| crystal | symmetry | system | method | remark | result |
|---|---|---|---|---|---|
| VNbS₄ | - | sheet, uniaxial strain of +2% parallel to the shortest primitive vector | GGA-PBE | - | electronic density of states near the Fermi level (within about 0.2 eV) 0.412 states/eV per atom; spin polarization near EF -32.58 %; maximum atom-resolved spin moment 1.034 μ_B; strain energy 2.970 meV atom⁻¹; uniaxial membrane stress (negative in compression) 1.628 N/m |
| AlAgCu₂ | P2/m | - | GGA-PBEsol | - | electronic density of states near the Fermi level (within about 0.2 eV) 0.295 states/eV per atom; Fermi-surface average of vF 9.190 10⁵ m/s |
| TiNbCo₄Al₂ | P-4m2 | +0.5% equibiaxial strain in (001) | GGA-PBEsol | doubtful: the average over energy may be far from the value at the Fermi level itself, and can even change the other way | electronic density of states near the Fermi level (within about 0.2 eV) 0.899 states/eV per atom |
| Ba₂TaHfO₆ | P4/mmm | - | GGA-PBEsol | - | electronic density of states near the Fermi level (within about 0.2 eV) 0.197 states/eV per atom |
| MgGe₂SnTe₅ | P3m1 | -1% strain applied along the [0001] axis | rev-vdW-DF2 | - | electronic density of states near the Fermi level (within about 0.2 eV) 0.597 states/eV per atom; strain energy 0.244 meV atom⁻¹; uniaxial tensile stress (negative in compression) -0.352 GPa |
| PtNiSi₂ | Pmc2₁ | - | r²SCAN | - | electronic density of states near the Fermi level (within about 0.2 eV) 0.220 states/eV per atom |
| Sn2PbSi | P-4m2 | - | PW91 | doubtful | electronic density of states near the Fermi level (within about 0.2 eV) 0.149 states/eV per atom |
| Ti₂SiGe₃ | C2 | under uniaxial strain of +1% in the [001] direction, other dimensions fixed | GGA-PBE | - | electronic density of states near the Fermi level (within about 0.2 eV) 0.378 states/eV per atom; strain energy 1.105 meV atom⁻¹; uniaxial tensile stress (negative in compression) 2.781 GPa |
| TiMoS2Te2 | P-6m2 | -0.75% biaxial strain in the (0001) plane | PBE+D3(BJ) | - | electronic density of states near the Fermi level (within about 0.2 eV) 0.663 states/eV per atom; spin polarization near EF 28.58 %; maximum atom-resolved spin moment 0.197 μ_B; strain energy 1.157 meV atom⁻¹; direction-averaged in-plane stress σip (positive for tension) -1.140 GPa |
| LiMg₂Hg | Fm-3m | using the LiMg₂Tl cell parameters | r²SCAN | - | electronic density of states near the Fermi level (within about 0.2 eV) 0.250 states/eV per atom; Fermi-surface average of vF 11.58 10⁵ m/s |
| TiNbN2 | P4/mmm | -1% uniaxial strain along [110] | rev-vdW-DF2 | - | electronic density of states near the Fermi level (within about 0.2 eV) 0.456 states/eV per atom; Fermi-surface average of vF 7.938 10⁵ m/s; strain energy 2.149 meV atom⁻¹; uniaxial tensile stress (negative in compression) -6.582 GPa |
| Al₂SbP | P-6m2 | - | PBE+D3(BJ) | doubtful | electronic density of states near the Fermi level (within about 0.2 eV) 0.373 states/eV per atom |
| Pb₂TiTaO₆ | P4/mmm | +0.5% strain applied along the [100] axis | TPSS | - | electronic density of states near the Fermi level (within about 0.2 eV) 0.288 states/eV per atom; spin polarization near EF 24.97 % |
| Sr₂RuSnO₆ | P4/mmm | 5 GPa | GGA-PBEsol | - | electronic density of states near the Fermi level (within about 0.2 eV) 0.397 states/eV per atom; maximum atom-resolved spin moment 0.000 μ_B |
| CaCdPb | P-62m | - | GGA-PBE | doubtful | electronic density of states near the Fermi level (within about 0.2 eV) 0.208 states/eV per atom |
| NbHfSTe₃ | P3m1 | - | DFT-LDA | - | electronic density of states near the Fermi level (within about 0.2 eV) 0.635 states/eV per atom |